PdTeO$_{3}$ in P2$_{1}$/m, No. 11, +2% biaxial (001) strain at constant perpendicular cell length
functional: evGW0@PBEsol
calculated energy gap: 1.88 eV